Calculated properties

Calculations on the (11-20) surface of LaZrNi2Ge2 [P-3m1] (8.3 Å film) with DFT (PBEsol) yield a density of states within about 0.2 eV of the Fermi energy of 0.816 states/eV per atom.

With DFT (PBEsol), we obtain for the (11-20) surface of BaCa2Mg2In2 [R-3m] (10.2 Å film) a density of states within about 0.2 eV of the Fermi energy of 0.731 states/eV per atom.

With hybrid DFT (HSE06), we obtain for a TaMn2Ge(110) slab [Fm-3m, cubic] (8.3 Å film) a density of states within about 0.2 eV of the Fermi energy of 0.296 states/eV per atom, a spin polarisation near the Fermi level of -22.18 % and a largest single-site spin moment (m_max) of 4.020 μB.

Calculations on a HfNb2Sb(001) slab [Cmcm, orthorhombic] (5.3 Å film) with DFT (PBEsol) yield a density of states within about 0.2 eV of the Fermi energy of 1.070 states/eV per atom.

With hybrid DFT (HSE06), we obtain for a PtNiF2(11-20) slab [R-3m, rhombohedral] (8.4 Å film) a density of states within about 0.2 eV of the Fermi energy of 0.076 states/eV per atom, a spin polarisation near the Fermi level of -0.91 % and a largest single-site spin moment (m_max) of 1.779 μB.

With DFT (r2SCAN), we obtain for MnIr4 [I4/m, tetragonal] (remark: not the ground state) a density of states within about 0.2 eV of the Fermi energy of 0.759 states/eV per atom, a spin polarisation near the Fermi level of 29.31 % and a largest single-site spin moment (m_max) of 3.637 μB.

Calculations on RuRhAlSi [F-43m] with vdW-DF3-opt1 yield a density of states within about 0.2 eV of the Fermi energy of 0.301 states/eV per atom and a mean Fermi velocity ⟨v_F⟩ of 4.022 10⁵ m/s.

With DFT (r2SCAN), we obtain for the (110) surface of AgAuSn [F-43m] (11.3 Å film) (remark: doubtful) a density of states within about 0.2 eV of the Fermi energy of 0.449 states/eV per atom.

Calculations on the (11-20) surface of TiNbMo2N4 [P-6m2] (4.3 Å film) with r2SCAN+SOC yield a density of states within about 0.2 eV of the Fermi energy of 0.691 states/eV per atom.

Calculations on a thin film exposing the (100) face of Ti2WB2 (about 9 Å thick (on the ordered crystal's own axes)) with SG4 yield a density of states within about 0.2 eV of the Fermi energy of 0.622 states/eV per atom.

Calculations on a Zr4RhGe(100) slab [I422, tetragonal] (13.1 Å film) with DFT (PBEsol) yield a density of states within about 0.2 eV of the Fermi energy of 1.048 states/eV per atom.

Calculations on an Y4SnC2Bi(11-20) slab [P-6m2, hexagonal] (9.0 Å film) with HISS yield a density of states within about 0.2 eV of the Fermi energy of 0.263 states/eV per atom.

Calculations on a TiNb2Ru3(10-10) slab [P-3m1, trigonal] (11.4 Å film) with DFT (r2SCAN) yield a density of states within about 0.2 eV of the Fermi energy of 0.741 states/eV per atom.

With DFT (r2SCAN), we obtain for a Hf2Pt3Pd(110) slab [P4mm, tetragonal] (7.2 Å film) a density of states within about 0.2 eV of the Fermi energy of 0.413 states/eV per atom.

With DFT (PBEsol), we obtain for a NdScGe(100) slab [I4/mmm, tetragonal] (6.4 Å film) a density of states within about 0.2 eV of the Fermi energy of 2.479 states/eV per atom, a spin polarisation near the Fermi level of 69.68 % and a largest single-site spin moment (m_max) of 3.608 μB.

Calculations on a thin film exposing the (101) face of BaPt4Al4 (about 8 Å thick (on the ordered crystal's own axes), with In for the outermost Al) with BEEF-vdW yield a density of states within about 0.2 eV of the Fermi energy of 0.490 states/eV per atom.